[transition-state theory on r²SCAN+rVV10] Si-H-terminated α-cristobalite SiO2(101) (4.9 groups/nm²), MoOCl4 adsorbed, 1.63 nm² cell (remark: not checked against measurements): Arrhenius Ea for molecular desorption at 250 °C = 0.39 eV, log10 of the attempt frequency for molecular desorption in s⁻¹ at 250 °C = 16.7, log10 of the first-order rate constant for molecular desorption in s⁻¹ at 150 °C = 12.0, log10 of the first-order rate constant for molecular desorption in s⁻¹ at 250 °C = 12.9
[transition-state theory on rev-vdW-DF2//r²SCAN+rVV10] amorphous HfO2 with 6.7 OH/nm², dichlorobis(cyclopentadienyl)hafnium adsorbed on a full inhibitor layer of acetic acid (bound by AcOH + OH* → C2H3O2* + H2O; 6.7 per nm²), less one molecule per cell,, 1.19 nm² cell (remark: not checked against measurements; a better pose may have been missed; one patch of a glass that a learned potential made; with estimated vibrations): Arrhenius Ea for molecular desorption at 250 °C = 0.57 eV, log10 of the first-order rate constant for molecular desorption in s⁻¹ at 150 °C = 10.9, log10 of the first-order rate constant for molecular desorption in s⁻¹ at 250 °C = 12.2, log10 of the first-order rate constant for molecular desorption in s⁻¹ at 350 °C = 13.1
[transition-state theory on optB88-vdW//r²SCAN+rVV10] clean W(110) surface, methoxo(methyl)bis(methylcyclopentadienyl)hafnium adsorbed on a full inhibitor layer of trimethoxy(propyl)silane (bound by Si(nPr)(OMe)3 → SiC5H13O2* + CH2O* + ½ H2; 2.0 per nm²), 1.48 nm² cell (remark: not checked against measurements; with estimated vibrations): Arrhenius Ea for molecular desorption at 250 °C = 1.27 eV, log10 of the first-order rate constant for molecular desorption in s⁻¹ at 150 °C = 3.6, log10 of the first-order rate constant for molecular desorption in s⁻¹ at 250 °C = 6.5, log10 of the first-order rate constant for molecular desorption in s⁻¹ at 350 °C = 8.5
[transition-state theory on rev-vdW-DF2//r²SCAN+rVV10] bare TiN(100), tetrakis(dimethylamido)hafnium adsorbed on a full inhibitor layer of 3-hexyne (bound by hexyne → C6H9* + ½ H2; 2.8 per nm²), less one molecule per cell,, 1.78 nm² cell (remark: not checked against measurements; its electronic state is in doubt; with estimated vibrations): Arrhenius Ea for molecular desorption at 250 °C = 0.76 eV, log10 of the first-order rate constant for molecular desorption in s⁻¹ at 150 °C = 10.0, log10 of the first-order rate constant for molecular desorption in s⁻¹ at 250 °C = 11.8, log10 of the first-order rate constant for molecular desorption in s⁻¹ at 350 °C = 12.9
[transition-state theory on ωB97M-V//r²SCAN+rVV10] hydroxylated m-ZrO2(-111), bridging OH coverage 4.5 nm⁻², tetrakis(dimethylamido)hafnium adsorbed on a full inhibitor layer of butanal (bound by butanal + H* → C4H9O*; 3.0 per nm²), less one molecule per cell,, 1.33 nm² cell (remark: not checked against measurements; with estimated vibrations): Arrhenius Ea for molecular desorption at 250 °C = 2.41 eV, log10 of the first-order rate constant for molecular desorption in s⁻¹ at 150 °C = -3.6, log10 of the first-order rate constant for molecular desorption in s⁻¹ at 250 °C = 1.9, log10 of the first-order rate constant for molecular desorption in s⁻¹ at 350 °C = 5.6
[transition-state theory on r²SCAN+rVV10] amorphous Si3N4 film surface with NH2 and NH site densities of 4.3 and 4.3 nm⁻², respectively, bis(ethylcyclopentadienyl)ruthenium adsorbed on a full inhibitor layer of benzotriazole (bound by benzotriazole + NH2* → C6H4N3* + NH3; 3.4 per nm²), less one molecule per cell,, 1.16 nm² cell (remark: not checked against measurements; one patch of a glass that a learned potential made; the slab has a lower form; with estimated vibrations): Arrhenius Ea for molecular desorption at 250 °C = 0.98 eV, log10 of the attempt frequency for molecular desorption in s⁻¹ at 250 °C = 18.2, log10 of the first-order rate constant for molecular desorption in s⁻¹ at 150 °C = 6.5, log10 of the first-order rate constant for molecular desorption in s⁻¹ at 250 °C = 8.8, log10 of the first-order rate constant for molecular desorption in s⁻¹ at 350 °C = 10.3
[transition-state theory on r²SCAN+rVV10] clean Cu(111) surface, RuO4 adsorbed on a full inhibitor layer of ethanol (bound by EtOH → C2H5O* + ½ H2; 4.7 per nm²), less one molecule per cell,, 1.48 nm² cell (remark: not checked against measurements; the inhibitors move aside, over an unknown barrier; with estimated vibrations): Arrhenius Ea for molecular desorption at 250 °C = 3.77 eV, log10 of the attempt frequency for molecular desorption in s⁻¹ at 250 °C = 17.0, log10 of the first-order rate constant for molecular desorption in s⁻¹ at 150 °C = -27.9, log10 of the first-order rate constant for molecular desorption in s⁻¹ at 250 °C = -19.3, log10 of the first-order rate constant for molecular desorption in s⁻¹ at 350 °C = -13.5
[transition-state theory on rev-vdW-DF2//r²SCAN+rVV10] clean Ru(10-10) surface, (dimethylamino)trimethylsilane adsorbed, 0.92 nm² cell (remark: this method missed its lab check on desorption; its electronic state is in doubt; r2SCAN+rVV10's magnetism here may be an artefact): Arrhenius Ea for molecular desorption at 250 °C = 1.54 eV, log10 of the first-order rate constant for molecular desorption in s⁻¹ at 150 °C = 0.7, log10 of the first-order rate constant for molecular desorption in s⁻¹ at 250 °C = 4.2, log10 of the first-order rate constant for molecular desorption in s⁻¹ at 350 °C = 6.6, log10 of the first-order rate constant for molecular desorption in s⁻¹ at 450 °C = 8.3